With r²SCAN, we obtain for orthorhombic Mg₅ZrAu₆ (space group Immm) a plasma frequency of 5.14 eV, an rms electron group velocity at EF of 7.05 ×10⁵ m/s, a figure of merit ρ0λ of 14.0 ×10⁻¹⁶ Ω m², a min. plasma freq. of 4.17 eV, a maximum plasma frequency of 5.92 eV and a ρ × λ (best axis) of 11.2 ×10⁻¹⁶ Ω m². With r²SCAN, we obtain for RbMnOsO6 (space group P312) a volume per atom of 15.5 Å^3/atom. Calculations on CeRhSi2 (space group Cmcm) with r²SCAN yield a plasma frequency of 2.82 eV, an rms electron group velocity at EF of 2.56 ×10⁵ m/s, a figure of merit ρ0λ of 19.0 ×10⁻¹⁶ Ω m², a min. plasma freq. of 1.58 eV, a maximum plasma frequency of 3.40 eV and a ρ × λ (best axis) of 13.9 ×10⁻¹⁶ Ω m². Calculations on cubic La₆Si₂ON (space group Fm3̄m) with r²SCAN yield a volume per atom of 24.8 Å^3/atom. With r2SCAN+rVV10 shifted to the HSE06 gap, we obtain for Sr2YAlTe5 (space group Cmc21) a computed blueshift of the absorption onset from the bandgap of 0.33 eV, an optical absorption edge at 10 μm⁻¹ (direct transitions only) of 3.22 eV, a direct optical absorption coefficient α at λ = 589 nm of 1.1 per μm and an ideal solar cell efficiency η (thickness L = 0.5 μm, direct absorption) of 16.9 %. With r²SCAN, we obtain for orthorhombic SrPtZn₂Ga (space group Imm2) an occupation n_5d per Pt atom of 9.3, a centre of gravity of the occupied Pt 5d states with respect to the Fermi energy of -3.18 eV, an occupation n_3d per Zn atom of 10, a centre of gravity of the occupied Zn 3d states with respect to the Fermi energy of -7.44 eV, an occupation n_4s per Ga atom of 1.5 and a centre of gravity of the occupied Ga 4s states with respect to the Fermi energy of -6.55 eV. Calculations on orthorhombic Ti₃Pd₄Au (space group Pmma) with r²SCAN yield a DOS at the Fermi level (SOC included) of 0.63 per eV per atom. Calculations on rhombohedral Sc₈AsP₃Te₃ (space group R3̄m) with r²SCAN yield a CIELAB lightness L* of 63, a colour parameter a* of 1, a CIELAB b* of -5 and a C* (CIELAB color) of 5. Calculations on monoclinic Ta₂VTe₆ (space group C2/m) with r2SCAN+rVV10 yield a K0 of 31 GPa. With r²SCAN, we obtain for orthorhombic NaCuHf₂Se₅ (space group Cmcm) a closest Cu–Se contact distance of 2.40 Å, a closest Hf–Se contact distance of 2.67 Å and a closest Na–Se contact distance of 3.07 Å. Calculations on Ca2MgTeO6 (space group C2/m) with r²SCAN yield a K/μ of 1.90, a longitudinal sound velocity of 7.13 km s⁻¹, a shear-wave speed cs of 3.97 km s⁻¹, a mean acoustic wave velocity of 4.42 km s⁻¹, a Debye temperature (ΘD) of 580 K and a theoretical minimum κL of 1.6 W/m-K. With r2SCAN+rVV10, we obtain for Cs2BiTe3 (space group Cmcm) an unscreened Drude plasma energy of 2.54 eV, a minimum principal-axis bare plasma energy ħω_p,min of 0.12 eV, an energy of the lowest plasmon mode of 1.07 eV, an interband threshold energy Eib of 1.04 eV, a photon-energy span of the clear window above the plasmon of 0.00 eV and an absorptance averaged over the solar spectrum in the opaque limit of 65 %.